First-principles data

ScNiB3 [Cmcm] was studied in r²SCAN, where its shear elastic modulus equals 173 GPa, its Young's modulus (Y) equals 409 GPa, its Poisson's ratio equals 0.18, its density ρ equals 4.94 g/cm^3, its hydrostatic bulk modulus equals 213 GPa and its universal anisotropy index A^U equals 0.12.
trigonal LuSnSbO6 [P312] was studied in r²SCAN, where its electric field gradient V_zz at Lu equals -1.61 ×10²¹ V/m², its η_Q(Lu) equals 0.00, its size of the Lu NMR quadrupolar coupling C_Q equals 136 MHz, its highest nuclear quadrupole resonance frequency of lutetium equals 29.1 MHz, its electric field gradient V_zz at Sn equals 5.91 ×10²¹ V/m² and its η_Q(Sn) equals 0.00.
Hf2MnPd9 [P4/mmm] was studied in r²SCAN, where its Mn spin moment magnitude (with SOC) equals 4.26 μ_B and its net spin magnetic moment including spin–orbit interaction equals 4.48 μB per formula unit.
Within r²SCAN, rhombohedral lithium thallium niobium oxide (Li6TlNbO6) [R-3m] is found to have an atomic volume of 10.2 A^3/atom.
hexagonal SnTe2 (tin ditelluride) [P63mc] was studied in r2SCAN+rVV10, where its interband part of Im ε(ω) at a photon energy of 3 eV equals 12 and its interband part of Im ε(ω) at a photon energy of 5 eV equals 9.6.
Within r2SCAN+rVV10, monoclinic uranium vanadium selenide (UV2Se6) [C2/m] is found to have an electric field gradient V_zz at V of 0.42 ×10²¹ V/m², a η_Q(V) of 0.61, a size of the V NMR quadrupolar coupling C_Q of 0.522 MHz and a highest nuclear quadrupole resonance frequency of vanadium of 0.108 MHz.
Within r2SCAN+rVV10, spinel CdSc2Se4 is found to have a density of states effective mass for electrons of 0.24 m_e, an effective density of states in the conduction band at room temperature of 3e+18 cm^-3, an energy separation to the next conduction band of 0.73 eV, an effective hole mass of 0.71 m_e, an effective hole mass for density of states calculations of 1.8 m_e and an effective density of states in the valence band at room temperature of 6e+19 cm^-3.
cubic francium manganese bromide (Fr2MnBr6) [Fm-3m] was studied in HSE, where its size of the largest magnetic moment inside any manganese atomic sphere equals 3.58 μ_B.
Within r²SCAN, monoclinic Ag4SF2 [P21/m] is found to have a color coordinate L* of 56, an a* (CIELAB colour) of 2, a CIELAB b* (+ yellow, − blue) of -4 and a CIELAB chroma C* of 5.
tetragonal YRhBi2 intermetallic [P4/nmm] was studied in r2SCAN+rVV10, where its magnetic moment on the rhodium atom equals 0.40 μ_B.
orthorhombic Mg3ZnSn2 intermetallic [Ibam] was studied in r²SCAN, where its Re ε_r at 633 nm wavelength equals 37 and its imaginary permittivity ε″ at 633 nm equals 40.
Within r²SCAN, monoclinic Y2AgIn2 intermetallic [C2/m] is found to have an interband part of Im ε(ω) at a photon energy of 3 eV of 8.6 and an interband part of Im ε(ω) at a photon energy of 5 eV of 8.3.